Computed values

Task: estimate the PET-OMat-S (machine-learned potential) result for tetragonal Cr1 Mn2 Ni1 (P4/mmm, #123).
Answer: formation energy from the elements 0.00 eV/atom

Q: What does DFT-LDA give for tetragonal Cu1 Te4 Y5 (I4/m, #87) (remark: doubtful: it includes the strain energy of another functional's geometry)?
A: The formation energy from the elements is -1.17 eV/atom.

Q: What does DFT (r2SCAN) give for tetragonal Fe4 Ga1 Ge1 Pd2 Pt2 Si2 (I4mm, #107)?
A: The formation energy from the elements is -0.32 eV/atom.

Q: What does LAK give for rhombohedral Ba1 O8 Pb1 Sr1 V2 (R3m, #160) (remark: doubtful: it includes the strain energy of another functional's geometry)?
A: The formation energy from the elements is -2.87 eV/atom.

Q: What does DFT (r2SCAN) give for tetragonal C5 Ta2 V1 W2 (I4/mmm, #139)?
A: The formation energy from the elements is -0.32 eV/atom.

Q: What does DFT (r2SCAN) give for a sheet of Nb2Mo3Se10 (Cm) (1 layer) (remark: doubtful: it includes the strain energy of another functional's geometry)?
A: The formation energy from the elements is -0.83 eV/atom.

Task: estimate the DFT (PBEsol) result for monoclinic Ag1 Au1 Pd2 Pt7 (Cm, #8).
Answer: formation energy from the elements 0.02 eV/atom

Task: estimate the DFT (PBEsol) result for tetragonal O1 P4 Sc5 (I4, #79).
Answer: formation energy from the elements -1.79 eV/atom

Q: What does r²SCAN-L give for tetragonal Ba1 Ca1 Sb1 (P4/nmm, #129) (remark: doubtful: it includes the strain energy of another functional's geometry)?
A: The formation energy from the elements is -0.96 eV/atom.

Task: estimate the hybrid DFT (HSE06) result for CoRh4PtNi2 (Cm) (remark: doubtful: it includes the strain energy of another functional's geometry).
Answer: formation energy from the elements -0.17 eV/atom

Q: What does AM05 give for orthorhombic Au3 Bi1 Sb1 Sn1 (Cmcm, #63) (remark: doubtful: it includes the strain energy of another functional's geometry)?
A: The formation energy from the elements is -0.06 eV/atom.

Task: estimate the DFT (r2SCAN) result for monoclinic Al1 Co6 Fe4 Ga1 (C2/m, #12).
Answer: formation energy from the elements -0.29 eV/atom